Calculated properties

PBE+D3(BJ) gives the Cl_{S} defect in Ag2S (silver sulfide) (Cmcm) (under -2.4% of biaxial strain in the (001) plane, 1 in 8) (remark: doubtful: it includes the strain energy of another functional's geometry) a ΔE_sub of 1.3 eV.

MACE-MPA-0 (machine-learned potential) predicts that Zn substituting for Co in Co2Cu (P-3m1) (1 in 18) has a ΔE_sub of 0.0 eV.

GGA-PBEsol predicts that the Se_{Br} defect in a sheet of MoAsBr (1 in 12) has a ΔE_sub of -0.1 eV.

LAK gives the In_{Zn} defect in Mg2ZnO3 (C2/c) (1 in 6) (remark: doubtful: it includes the strain energy of another functional's geometry) a ΔE_sub of 2.8 eV.

GGA-PBEsol gives the Pb_{B} defect in BAl3P2As2 (P3m1) (1 in 4) a ΔE_sub of -0.2 eV.

r2SCAN+D3(BJ)-ATM gives the I_{S} defect in ordered GaTe0.25S0.25Se0.5 (P3m1) (1 in 4) (remark: doubtful: it includes the strain energy of another functional's geometry) a ΔE_sub of 1.6 eV.

rev-vdW-DF2 predicts that C substituting for As in GaInAsSb (R3m) (1 in 7) (remark: doubtful: it includes the strain energy of another functional's geometry) has a ΔE_sub of 2.7 eV.

GGA-PBEsol predicts that the Cu_{Zn} defect in spinel zinc gallate (Fd-3m) (1 in 4) has a ΔE_sub of 2.7 eV.

GGA-PBEsol predicts that the C_{N} defect in TiN (titanium nitride) (P63/mmc) (1 in 18) has a ΔE_sub of 2.3 eV.

GGA-PBEsol gives O substituting for N (site 3 of 4) in Ta5NbN6 (Pmm2) (1 in 12) a ΔE_sub of -0.4 eV.

SevenNet-l3i5 (machine-learned potential) gives the Se_{B} defect (site 2 of 4) in ordered W0.5Mo0.5B2 (R3m) (1 in 16) a ΔE_sub of 3.5 eV.

LAK predicts that Ga substituting for Al in MgAlB4 (Immm) (1 in 4) (remark: doubtful: it includes the strain energy of another functional's geometry) has a ΔE_sub of 1.4 eV.

PET-MAD-S 1.6 (machine-learned potential) predicts that the Hg_{Ga} defect (site 2 of 4) in Ga4Al2As5N (Pm) (1 in 8) has a ΔE_sub of 1.8 eV.

r2SCAN+rVV10 gives the Cu_{Zn} defect in Mg3Zn2CdO6 (P31m) (1 in 6) a ΔE_sub of 2.8 eV.

GGA-PBE predicts that the Pb_{Sb} defect in marcasite-type ruthenium diantimonide (Pnnm) (1 in 16) (remark: doubtful: it includes the strain energy of another functional's geometry) has a ΔE_sub of 1.1 eV.

GGA-PBEsol gives P substituting for S in a sheet of TaS2 (1 in 24) (remark: doubtful) a ΔE_sub of 1.5 eV.

r2SCAN+D3(BJ) predicts that N substituting for O (site 4 of 4) in MgTa2O6 (Pmn21) (1 in 24) has a ΔE_sub of 5.3 eV.

PET-OMat-S (machine-learned potential) predicts that the P_{Se} defect in ordered W0.25Mo0.75Se0.5Te1.5 (P-6m2) (1 in 6) (remark: doubtful: it includes the strain energy of another functional's geometry) has a ΔE_sub of 1.0 eV.

r2SCAN+SOC predicts that the Ga_{In} defect in Mo6InAs (Pm-3) (1 in 4) has a ΔE_sub of -1.5 eV.

LDA gives the Zn_{Al} defect in AlSb (aluminum antimonide) (P3m1) (1 in 18) (remark: doubtful: it includes the strain energy of another functional's geometry) a ΔE_sub of 0.7 eV.

GGA-PBE predicts that Te substituting for As in zinc-blende InAs (F-43m) (1 in 16) has a ΔE_sub of 0.3 eV.

r2SCAN+rVV10 predicts that the In_{Si} defect (site 2 of 3) in beta-calcium metasilicate (P-1) (1 in 6) (remark: doubtful: it includes the strain energy of another functional's geometry) has a ΔE_sub of 8.2 eV.

PET-OMAD-S (machine-learned potential) predicts that the Ta_{Ti} defect (site 2 of 2) in WTi3C4 (R-3m) (1 in 12) has a ΔE_sub of 0.1 eV.

SevenNet-l3i5 (machine-learned potential) predicts that the N_{O} defect (site 4 of 4) in ordered YTa0.5Nb0.5O4 (C2) (1 in 16) has a ΔE_sub of 5.2 eV.

PBE+D3(BJ) predicts that Br substituting for S in rock-salt BaS (Fm-3m) (1 in 16) (remark: doubtful: it includes the strain energy of another functional's geometry) has a ΔE_sub of 0.5 eV.

MACE-MPA-0 (machine-learned potential) predicts that Si substituting for As (site 4 of 6) in In5AlAs6 (P1) (1 in 12) has a ΔE_sub of 1.2 eV.

r²SCAN predicts that the O_{N} defect (next to 6 W) in W2MoN3 (P-6m2) (under +2% of biaxial strain in the (0001) plane, 1 in 12) has a ΔE_sub of 0.0 eV.

GGA-PBEsol gives the B_{O} defect (next to 1 Li and 2 Os) in LiOs2AgO6 (R32) (1 in 24) a ΔE_sub of 3.5 eV.

rev-vdW-DF2 predicts that the Sb_{Bi} defect (site 2 of 2) in GeBi2Te4 (R3m) (1 in 8) has a ΔE_sub of 0.2 eV.

PET-OMat-S (machine-learned potential) gives the S_{Sb} defect in In3P2Sb (P3m1) (1 in 4) a ΔE_sub of -0.9 eV.

r²SCAN gives the Pb_{In} defect in InGaAlSb3 (P3m1) (under +1% of biaxial strain in the (0001) plane (on the ordered crystal's own axes), 1 in 4) (remark: doubtful: it includes the strain energy of another functional's geometry) a ΔE_sub of 1.0 eV.

GGA-PBE predicts that the Te_{As} defect in SrAuAs (Cmcm) (under +3% of biaxial strain in the (10-10) plane (on the ordered crystal's own axes), 1 in 8) has a ΔE_sub of 0.2 eV.